DFT results

* ordered LiCl$_{0.5}$I$_{0.5}$ (R-3m), -2.4% biaxial strain parallel to (10-10): GW (G₀W₀@PBE) theoretical band gap 5.1 eV
* ZnSnPAs (R3m): PBE theoretical band gap 0.0 eV
* MgLaLuO$_{4}$ (I4mm), external pressure of 6 GPa: PBEsol electron effective mass m* 0.52 mₑ
* Sr4P3 (I-43d): PET-OMat-S (machine-learned potential) E$_{form}$ -1.0 eV per atom
* BAl$_{3}$P$_{2}$As$_{2}$ (Pmm2): PBE bulk elastic modulus 85 GPa
* Pd$_{2}$CoNi (Fm-3m), external pressure of 6 GPa: PBE average DOS within approximately ±0.2 eV of the Fermi level 0.963 states/eV per atom, mean Fermi velocity ⟨v$_{F}$⟩ 3.064 10⁵ m/s, spin polarization ratio near the Fermi energy -70.23 %, maximum local spin moment 2.181 μB
* TaVCN (Pmm2): PBEsol average DOS within approximately ±0.2 eV of the Fermi level 0.662 states/eV per atom, maximum local spin moment 0.002 μB
* PbMo5Ge6 (P3m1): PBEsol theoretical band gap 0.0 eV
* ordered Sn$_{0.25}$Ge$_{0.75}$ (P6$_{3}$mc), ε = +3% along [0001], all other strain components zero: LDA average DOS within approximately ±0.2 eV of the Fermi level 0.086 states/eV per atom, E$_{strain}$ 8.846 meV per atom, uniaxial stress σ (positive in tension) 3.637 GPa
* Ti$_{5}$VO$_{10}$ (Amm2), +1% biaxial strain parallel to (001): PBEsol magnetic moment per atom 0.3 μB/atom
* Sc3Ga2AlN6 (P3m1): PBE a-axis lattice constant 3.359 Å, lattice constant c 15.98 Å, density ρ 4.099 g cm⁻³, avg. NN distance r$_{NN}$ 1.996 Å, shortest N–X distance (X in the first shell) 1.913 Å, d$_{max}$ from N to its first coordination shell 2.152 Å
* Heusler FeCo$_{2}$Ge: SevenNet-0 (machine-learned potential) (remark: without LO-TO splitting) highest phonon wavenumber at q = 0 (without LO–TO splitting) 214 1/cm
* HfNb3O8 (Immm), -1.6% biaxial strain in the (001) plane: MACE-MPA-0 (machine-learned potential) E$_{strain}$ 9.607 meV per atom, average in-plane stress (tensile positive) -8.188 GPa
* Y$_{3}$TlZnP$_{4}$ (P-43m), uniaxial strain ε = +1.6% along [111]: PBE harmonic mean of the directional hole effective masses 0.820 mₑ, E$_{strain}$ 0.467 meV per atom, uniaxial stress σ (positive in tension) 0.355 GPa
* ordered AlSe$_{0.75}$S$_{0.25}$ (P3m1): PBE+D3(BJ) E$_{form}$ -0.7 eV per atom
* HgSb (Pbca): PBEsol V/N 29 Å³ per atom